Computed values

## Cd2SnGeAs4 (space group C2)
r²SCAN results
atomic volume: 26.8 A^3/atom